Compound; Symmetry; System; Functional; Remark; Result
amorphous SiO2 on amorphous InGaZnO4; -; "In atom (bonded to 3 O at 2.03 to 2.18 Å and 1 In at 2.75 Å; 2.9 Å from the defect's centre; 1.1 Å into the amorphous InGaZnO4 from the interface) at an O vacancy with added H (charge +1; 1.3 Å into the amorphous SiO2 from the interface) in a stack"; r²SCAN ΔSCF on HSE06 geometries; "atoms' shifts narrowly missed their lab check; one small model of the interface; includes a wider rearrangement of the stack; atoms move off their sites; the passivant doesn't stay bonded at the defect; a lower structure may be missing"; In 3d core-level shift with respect to the mean binding energy in the interior of a-InGaZnO4 without the defect 0.69 eV
amorphous In-Ga-Zn-O (In:Ga:Zn = 2:3:1); -; "O atom (bonded to 1 In and 2 Ga; to 2 In and 1 Ga without the defect; 3.68 Å from the defect) at interstitial H (charge +1; as a hydroxyl; nearest metals Ga at 2.4 Å, Ga at 2.5 Å, Ga at 2.9 Å, Ga at 2.9 Å and In at 3.4 Å)"; r²SCAN; "not checked against measurements; a learned potential made the glass; without the cell's charged background, about 0.2 eV higher per unit of positive charge; with the core hole its sign may differ"; "O 1s XPS binding energy shift (initial-state approximation) referenced to the mean of all O sites in the defect-free film -0.02 eV; O 1s binding energy shift without final-state effects, relative to the same atom in the absence of the defect 0.48 eV"
the gas-phase protolysis Cu(acac)2 + HN(CH3)2 → Cu(N(CH3)2)(acac) + Hacac; -; Hacac: acetylacetone (enol), acac: acetylacetonate; ωB97X-D3(BJ); -; "r(Cu–N) for the bond formed in the first product 1.81 Å; Mayer bond index for the Cu-N bond formed in the first product 1.02; q_Hirshfeld(Cu) in product 1 0.49 e; H-O bond length in the second product (bond formed by the reaction) 1.01 Å; Mayer bond order (MBO) of the newly formed H–O bond in the second product 0.86"
(2×1)-reconstructed Ge(100) surface with one OH/H pair on every dimer and all OH on the same side of the row; -; etch step (*Ge)2(*GeH)Ge(OH) + H2O(g) + H2O(g) → (*Ge)2Ge(OH)2 + *GeH2 + H2O(g) (H2O breaking the Ge-Ge dimer bond, with a second H2O as the proton's relay), at the Ge that starts bonded to O at 1.80, Ge at 2.44, Ge at 2.45 and Ge at 2.51 Å, whose 2.51 Å bond breaks, 1.28 nm² cell; r²SCAN+rVV10; -; "interatomic distance between the newly bonded Ge and O atoms in the product 1.79 Å; interatomic distance between the newly bonded Ge and H atoms in the product 1.53 Å"
loss of one F atom from adsorbed AlClF to the surface, forming AlCl* and F*, on Al-terminated NiAl(100); -; -; optB88-vdW//rev-vdW-DF2; this method puts whole depositions too far uphill; surface reaction energy ΔE, each adsorbate in its own cell -0.44 eV
reaction MoH2Cp2* → MoH2(cyclo[CCHCHCHCH])(Cp)* + H* on Si-terminated tetragonal MoSi2(112) precovered with 3.6 N(CH3)2 per nm²; -; 1.65 nm² cell; harmonic transition-state theory on RPBE//rev-vdW-DF2; may be too fast, as any rise to the separated fragments isn't counted; base-10 logarithm of the reaction probability per incident gas molecule at 300 °C, if not blocked by the layer -41.4
2H-aluminium nitride; -; (Zn_Al–Be_Al) defect complex, charge +1, spin 3/2, about Cs symmetry, nucleus: Al with 4 N at 1.87 to 1.90 Å, 1.89 Å from the atom with the most spin, mean of 2 alike; HSE; "a lower, rearranged state exists; a state with opposed spins is lower; the ground state is unsure; the isotropic part lacks core polarization"; "smallest-magnitude principal component of A(²⁷Al) -8.36 MHz; principal ²⁷Al hyperfine coupling of second-largest magnitude -9.40 MHz; ²⁷Al principal hyperfine constant Aii (largest in magnitude) -9.56 MHz"
amorphous Si2N2O with surface concentrations [NH2] = 1.7 nm⁻², [OH] = 3.4 nm⁻² and [NH] = 3.4 nm⁻²; -; "etch step (*O)SiF3 + HF(g) + HF(g) → *OH + HF(g) + SiF4(g) (HF breaking the last Si-O back bond, with a second HF as the proton's relay; once the site has reacted with 2 HF; the site also has a dative bond to *NH2), at the Si that starts bonded to F at 1.64, F at 1.64, F at 1.67, N at 1.75 and O at 1.77 Å, whose 1.77 Å bond breaks, 1.18 nm² cell"; HSE06-D3(BJ)//r²SCAN+rVV10; "one patch of a glass that a learned potential made; one site of one small amorphous model; the reference surface relaxed to a lower form; the surface is metastable, as it has a lower form"; "calculated electronic band gap of the thin slab prior to the step, with surface states included 5.27 eV; vacuum-aligned HOMO level of the starting slab -6.76 eV; position of the slab's lowest empty level prior to reaction, with the vacuum level set to zero -1.49 eV"
Al3Sc; Pm-3m; free-standing 0.71 nm thick (111) film, 3 atomic layers, with 3.5 O atoms/nm² adsorbed in an ordered layer on the top face, 300 K, current along [1-21]; RPBE on rescaled r²SCAN geometries; not checked against measurements; conductivity normalised by its bulk value at the same constant τ 0.338
amorphous form of Ga2O3; -; "O atom (neighbours Ga at 1.75 Å (which has 3 O), Ga at 1.81 Å (4 O); 2.66 Å from the defect) at an O vacancy (charge +2; the missing O was bonded to 3 Ga; nearest metals Ga at 2.4 Å, Ga at 2.5 Å, Ga at 2.7 Å, Ga at 3.1 Å and Ga at 3.7 Å)"; LAK ΔSCF on r²SCAN geometries; "not checked against measurements; a learned potential made the glass; includes a lasting rearrangement of the glass; without the cell's charged background, about 0.2 eV higher per unit of positive charge"; O 1s XPS binding energy shift vs. the mean over O atoms in the defect-free film -0.60 eV
monoclinic P21/c Hf0.5Zr0.5O2 co-doped with La (6.25%) and P (6.25%) on the cation sublattice; -; stress-free, one quasi-random Hf14Zr14La2P2O64 cell; GGA-PBEsol; "not checked against measurements; the polar phase is strongly distorted; a more distorted form of the stress-free polar phase is lower"; energy relative to the polar orthorhombic Pca2_1 phase -65.1 meV per formula unit
clean GaAs(110); -; "surface As atom (bonded to 3 Ga, and to Al of the adsorbate; 0.2 Å below the adsorbate-free surface's top heavy atom) beside intact adsorbed AlEt3, coverage 0.74 per nm²"; r²SCAN ΔSCF on r²SCAN+rVV10 geometries; "its lab check passed, but had no case like this; partly dissociated, with a bond stretched by over 18%; its calibration, in a metal, may not carry over"; EB(As 3d5/2) (adsorbate-free surface E_vac = 0, calibrated to one experimental line) 45.92 eV
an O vacancy near the interface of amorphous La2O3 on amorphous SiO2; -; 1.2 Å into the amorphous SiO2 from interface 1, total charge +1, reaction: Si-H-Si → Si-Si + H on a nearby anion; r²SCAN; "one path at one site in one model; an end point may not be fully relaxed; the path dips below its end; the products have a lower arrangement; not checked against measurements"; "reverse barrier 1.71 eV; reaction energy (negative = exothermic) 0.27 eV"
diamond cubic elemental silicon; -; (Si_i–B_Si) defect complex, net spin 1 μB at charge 0 and 0 μB at charge -1; DD-r²SCAN; "one charge is never the lowest (negative U); from an extrapolated curve; such barriers missed their lab check, and real ones can be far lower"; classical activation energy for hole capture at charge -1, from the CC diagram 0.37 eV
ZnInGaO4 (IGZO); R3m, No. 160; Li_In center; DD-RSH-CAM; this charge state isn't settled; "lithium displacement from the lattice site in the +1 charge state 0.93 Å; Li–O nearest-neighbour bond length for charge 0 1.91 Å; lithium displacement from the lattice site in the 0 charge state 0.85 Å"
β-phase Si3N4(0001) at coverages of 6.0 NH2 nm⁻² and 6.0 NH nm⁻²; -; reaction N-H* + Y(MeCp)3 → N-Y(MeCp)2* + MeCpH (first ligand exchange), 1.50 nm² cell; transition-state theory on rev-vdW-DF2//r²SCAN+rVV10; r2SCAN+rVV10 missed its lab check on barriers; "lg(k/s⁻¹) for passage over the barrier from the adsorbed state at 100 °C -8.4; lg(k/s⁻¹) for passage over the barrier from the adsorbed state at 200 °C -4.0; lg(k/s⁻¹) for passage over the barrier from the adsorbed state at 300 °C -1.1; lg(k/s⁻¹) for passage over the barrier from the adsorbed state at 400 °C 0.9"
amorphous In-Ga-Zn-O (In:Ga:Zn = 1:2:1); -; Ga atom (bonded to 4 O at 1.80 to 1.94 Å), defect-free, quenched sample 8; r²SCAN; "such values missed their lab check; a learned potential made the glass"; "⁷¹Ga quadrupolar coupling constant C_Q 16.9 MHz; quadrupole asymmetry parameter η 0.06"
HfSiO4 (hafnium(IV) silicate); I41/amd, No. 141; Pd_i center; HSE; -; Pd–Si nearest-neighbour bond length for charge -4 2.31 Å
Mg-doped 3C-SiC (F-43m) with 3.12% of the C sites substituted (1.5×10²¹ cm⁻³); -; periodic array of neutral dopants, at the undoped r2SCAN lattice, site symmetry 3m, no spin-orbit coupling; r²SCAN; "not checked against measurements; another form is close in energy, and other methods may prefer it"; "unfolded valence-band group velocity relative to the undoped host at the one-hole-per-dopant Fermi level 0.93; retained unfolding weight (valence band, at the level for 1 hole per dopant) 71 %; Mg contribution to the valence band at the one-hole-per-dopant level 0.2 %; undoped-host share of the valence band on the replaced atom at the Fermi level for one hole per dopant 2.3 %"
single Sn interstitial in silicon-rich amorphous SiN:H with 13% H content; -; charge +4, Fermi level at mid-gap, mean over cells' lowest sites; PBEsol on r²SCAN geometries; "not checked against measurements; the glass is a bond-switching model; charge or spin leaves the guest in some cells"; "insertion energy relative to bulk Sn 6.44 eV; formation energy with μ_Sn set to the energy of an isolated Sn atom 2.88 eV"
WC (tungsten monocarbide); P-6m2, No. 187; Be_W center; optB86b-vdW on r²SCAN geometries; "not checked against measurements; may not be converged with the cell's size"; dissolution energy of Be with elemental bulk Be and W as reference states 4.57 eV
monoclinic HfO2; P21/c; Te on O's site, charge -1, spin 1/2, on the O site with 3 Hf at a mean 2.08 Å, about C1 symmetry, nucleus: Hf with 6 O at 2.10 to 2.24 Å and 1 Te at 2.58 Å, with the most spin; PBEsol on HSE06 geometries; -; Voronoi spin population of the atom 0.283 electrons
antipolar orthorhombic (Pbca) ZrO2 with Ti on 12.5% of the cation sites; -; clamped to the polar phase's (001) plane at +2% biaxial strain, in its own lowest orientation, one quasi-random Zr28Ti4O64 cell; DFT-LDA; not checked against measurements; ΔE relative to the polar Pca2_1 film -11.2 meV per formula unit
dissociation of adsorbed RhCl3 into adsorbed RhCl2 and adsorbed Cl on the Si-terminated (011) surface of MnP-type RhSi (b < a < c setting) precovered with 8.2 I per nm²; -; 1.58 nm² cell; rev-vdW-DF2; "this method missed its lab check on clean surfaces' barriers; the layer rearranges into a higher form than its reference, and a lower one may exist; the saddle has no imaginary mode on a rigid slab"; activation barrier relative to the adsorbed reactant 0.66 eV
bixbyite yttrium sesquioxide; -; F_O center, net spin 1 μB at charge 0 and 0 μB at charge -1, in a metastable form at charge -1; r²SCAN; "one charge would lose its carrier to a band; the host itself traps this carrier about as well; this method missed its lab check"; "(0/1-) level relative to the valence band maximum 4.77 eV; (0/1-) level's depth below the conduction band minimum -0.10 eV"
Mn(NH2)(CO)2⁻ formation from gaseous Mn(NH2)(CO)3 by electron-induced dipolar dissociation with loss of CO⁺; -; -; r²SCAN-D4//ωB97X-D3(BJ); "not checked against measurements; the double hybrid and the other functionals disagree; a ground state's spin is unsure"; 0 K thermochemical threshold energy 14.24 eV
clean GaN(10-10); -; "C atom (in CH3Ga; bonded to 3 H and Ga) of reacted GaMe3 (split into CH3Ga (on Ga and N) and 2 × CH3 (on Ga)), coverage 1.01 per nm²"; r²SCAN+rVV10; other products may be lower; "r(C-H) 1.09 Å; r(C-Ga) 1.93 Å; vertical distance above the highest heavy atom of the adsorbate-free surface 3.2 Å"
BN (boron nitride); F-43m, No. 216; (Si_B–Mg_B) defect complex, charge +1, spin 1/2, about Cs symmetry, nucleus: B with 4 N at 1.54 to 1.56 Å, 1.54 Å from the atom with the most spin; r²SCAN on HSE06 geometries; -; "boron-11 quadrupole coupling constant (QCC) 0.34 MHz; Voronoi spin population of the atom -0.005 electrons"
bixbyite In2O3; Ia-3; Si on O's site, charge +4, Si relaxed off the site, like an interstitial beside a vacancy; r²SCAN; -; Si off-site displacement Δr 2.70 Å
bare θ-TaN(0001), ending in Ta; -; ordered monolayer of the thiol C6H6S (R-SH → RS* + ½ H2, R = phenyl), 4.48 molecules per nm², 2 per cell; BEEF-vdW on rev-vdW-DF2 geometries; "not checked against measurements; the uncoated surface has a lower, rebuilt form; a ring has leant over, and binds through its carbons"; ΔE_rxn per molecule (vs uncoated surface + gas, negative if favourable) -2.49 eV
θ-Al2O3; C2/m; F on O's site next to Mg on Al's site, charge -1, spin 1/2, on the O site with 3 Al at a mean 1.83 Å and the Al site with 6 O at a mean 1.93 Å, about C1 symmetry, nucleus: F with 2 Al at 1.85 to 1.89 Å and 1 Mg at 2.14 Å, part of the defect, 1.89 Å from the atom with the most spin; r²SCAN on HSE06 geometries; "this charge is never the stable one; in a test radical the isotropic part was over 25% off the all-electron value"; "¹⁹F isotropic hyperfine interaction A_iso 1092 MHz; anisotropic ¹⁹F hyperfine constant b (A∥ = a + 2b) 52.9 MHz"
4H-carborundum; P63mc, No. 186; Ca_C center, 4H polytype, hexagonal (h) C site, charge +3, 1 unpaired electron, Ca relaxed off the site, no free-carrier scattering, 1e20 defects/cm³, averaged over directions; r²SCAN + T-matrix and Boltzmann transport; "this method missed its lab check on dopants that give free carriers; the defect's scattering is probably a little low; leaves out scattering by the defect's spin or reorientation; may not be converged in the phonon mesh; rough, as its electronic state depends on the k-points"; κL (300 K, defect IFC perturbation only) 143 W/(m·K)